Calculated properties

Calculations on CuNiLa2 (Fm-3m, cubic) with r2SCAN yield a calculated density of 7.18 g/cc, a ΔE vs. competing phases of 82 meV atom⁻¹, a cohesive energy of 4.24 eV/atom and a density of states at the Fermi energy of 0.88 per eV per atom. Calculations on lutetium oxyhydroxide (LuO(OH)) (Pmn21, orthorhombic) with r2SCAN yield an atomic volume of 10.9 A^3/atom. Calculations on the (112) surface of AlPrSi (I41md, tetragonal) with r2SCAN yield a specific surface energy of 1.11 J m-2. With r2SCAN, we obtain for TaAs (I41md) a calculated density of 12.25 g/cc, a ΔE vs. competing phases of -54 meV atom⁻¹, a cohesive energy of 6.05 eV/atom and a density of states at the Fermi energy of 0.05 per eV per atom. Calculations on SnAl2Be2O7 (R32, rhombohedral) with r²SCAN+rVV10 yield an electron DOS mass of 0.55 m_e, a smallest principal value of the conduction-band effective mass tensor of 0.55 m_e, a largest principal value of the conduction-band effective mass tensor of 0.61 m_e, a CB to CB+1 separation ΔE at the CBM k-point of 3.48 eV, a m*_DOS,h of 7.69 m_e and a minimum eigenvalue of the hole effective-mass tensor of 1.41 m_e. With r2SCAN, we obtain for Ga4As (P-3m1, trigonal) a calculated density of 5.30 g/cc, a ΔE vs. competing phases of 257 meV atom⁻¹, a cohesive energy of 2.77 eV/atom and a density of states at the Fermi energy of 0.28 per eV per atom. With RPBE, we obtain for Au/Rh/Ir(111) under +2% strain a d-band centre (ε_d) of -3.56 eV, a minimum exchange energy with the second layer of 1.21 eV and a deviation of OH above the scaling line of 0.05 eV. Calculations on a two-thirds I-terminated, one-third F-terminated Ge(111) surface held at −2% strain with PBEsol yield a ΔE_graft of -0.491 eV per site. With HSE06, we obtain for thallium iodide (TlI) (Fm-3m, cubic) a calculated lowest direct bandgap of 2.59 eV. Experimentally, TlI (Cmcm) has a band gap of 2.8 eV. Calculations on ZrCaCsF7 (Cmcm, orthorhombic) with r2SCAN yield a calculated density of 3.89 g/cc, a ΔE vs. competing phases of -4 meV atom⁻¹ and a cohesive energy of 5.43 eV/atom. Calculations on the C_B(-1,-2) C_B(-2,-1) C_N(-1,-2) C_N(-1,-3) defect in hBN under (+1, +1)% strain with r²SCAN Berry phase and orbital centroids yield a linear Stark shift dipole moment of 18.0 D. With r2SCAN, we obtain for InPtPd (C2/m, monoclinic) a rigidity modulus of 52 GPa and an elastic modulus (E) of 142 GPa. Calculations on Mo3Ge4Si2 (I4/mmm, tetragonal) with r2SCAN yield an atomic volume of 14.5 A^3/atom. Calculations on RhNb (P4/mmm, tetragonal) with r²SCAN+rVV10 yield a calculated density of 10.49 g/cc, a ΔE vs. competing phases of 0 meV atom⁻¹, a cohesive energy of 6.75 eV/atom and a density of states at the Fermi energy of 0.78 per eV per atom. Calculations on WCuTlS4 (I-4, tetragonal) with r²SCAN+rVV10 yield a formation energy of -0.56 eV/atom. Calculations on Si: silicon with 2 B added and 1 Si removed, structure 145a96 with our DFT code (PBEsol) yield an E − E_initial of 0.26 eV. Calculations on Mo3Se2Br2 (P-1, triclinic) with r²SCAN+rVV10 yield a calculated density of 6.36 g/cc, a ΔE vs. competing phases of 9 meV atom⁻¹ and a cohesive energy of 4.43 eV/atom. Calculations on LaTeF (P-6m2, hexagonal) with r2SCAN yield a calculated E_g of 1.06 eV. With rev-vdW-DF2, we obtain for Pb7PtI16 (P-1) (no spin) a formation energy of -0.54 eV/atom. Calculations on the (110) surface of PaTe (Pm-3m, cubic) with r²SCAN+rVV10 yield a work function Φ of 3.24 eV. With r²SCAN+rVV10, we obtain for the (001) surface of CsPt4P3 (P4/mmm) a specific surface energy of 0.66 J m-2. With PBE, we obtain for ZnPd2H2 (I4/mmm, tetragonal) an atomic volume of 10.2 A^3/atom. With VASP (r²SCAN), we obtain for boron-doped silicon (2×10¹⁴ cm⁻³) at a strain of +0.45% an E_bind of 34.1 meV, an rms radial extent of 3.07 nm and a carrier freezeout temperature (T_fo) of 55.6 K. Calculations on Mg MOF-74 with Ni on 1 of six sites and F on its rings with our DFT code (rVV10) yield a PH3 binding energy (BE) of 97.6 kJ/mol, a calculated density of 1.07 g/cc, a largest cavity diameter of 11.3 Å and a PLD of 9.8 Å. With r2SCAN, we obtain for AlScSrBaPo5 (Cmc21, orthorhombic) a calculated density of 6.80 g/cc, a ΔE vs. competing phases of 24 meV atom⁻¹ and a cohesive energy of 3.69 eV/atom. Calculations on a V_Cd^× center in CdBa2As2 (Pmmn, orthorhombic) with r2SCAN yield a vacancy-induced change in total magnetic moment of 0.00 μ_B. Calculations on La2BaO2F4 (P-3m1, trigonal) with r²SCAN+rVV10 yield a calculated density of 5.73 g/cc, a ΔE vs. competing phases of 22 meV atom⁻¹ and a cohesive energy of 6.40 eV/atom. Calculations on Pd3Ag2S (P4132) with HSE06 yield a calculated E_g of 0.00 eV. Experimentally, Pd3Ag2S (phase not stated) has a band gap of 0 eV (a metal, no gap). Calculations on GaP, doped with 10^17.7 cm⁻³ Be, grown at 850 °C with anion share 0.45 and 10^−1 bar of hydrogen, annealed at 550 °C with HSE (33% exact exchange) defect energies in mass action yield a log₁₀ of the hole density in cm⁻³ of 17.64 and a base-10 logarithm of the compensating charge per cubic centimeter of 12.43. With r2SCAN, we obtain for the (110) surface of Th2NiCu (Fm-3m) (no spin) a specific surface energy of 0.89 J m-2. With r2SCAN, we obtain for L-antimony(III) oxyfluoride a formation energy of -1.91 eV/atom. With r²SCAN+rVV10, we obtain for the (001) surface of actinium oxybromide (AcOBr) (P4/nmm, tetragonal) an ionization potential of 7.16 eV.